First-principles data

Fe64CoSi63 (Pm-3m) by r2SCAN meta-GGA (remark: the magnetic order is undecided) => magnetic moment per atom 0.02 μB/atom
Mg5HgO6 (C2/m) by r2SCAN meta-GGA => mass per unit volume 5.66 g cm⁻³, energy above the lowest-energy combination of other phases 123 meV/atom, cohesive energy (E_coh) 4.60 eV atom⁻¹